First-principles data

Calculations on Hf7Os4Ir5Sn4 [No. 160] with DFT (PBE) yield a magnetic moment of 0.0 Bohr magnetons per atom.